crystal	space group	method	result
GaMgSc2	Fm-3m, #225	r2SCAN meta-GGA	interband contribution to ε_2 at 0.5 eV 0.38; interband contribution to ε_2 at 0.75 eV 31; interband contribution to ε_2 at 1 eV 21; interband contribution to ε_2 at 1.25 eV 36; interband contribution to ε_2 at 1.5 eV 31; interband contribution to ε_2 at 2 eV 19
AgZn3Al3	P63/m	r2SCAN meta-GGA	interband contribution to ε_2 at 3 eV 7.4; interband contribution to ε_2 at 5 eV 1.7
Cs2PdAt6	Fm-3m	r2SCAN+rVV10	interband contribution to ε_2 at 0.5 eV 2.3; interband contribution to ε_2 at 0.75 eV 8.5; interband contribution to ε_2 at 1 eV 14; interband contribution to ε_2 at 1.25 eV 17; interband contribution to ε_2 at 1.5 eV 9.8; interband contribution to ε_2 at 2 eV 1.7
Ga3IrSn2Y3	P-62m, #189	r2SCAN meta-GGA	interband contribution to ε_2 at 3 eV 18; interband contribution to ε_2 at 5 eV 7.9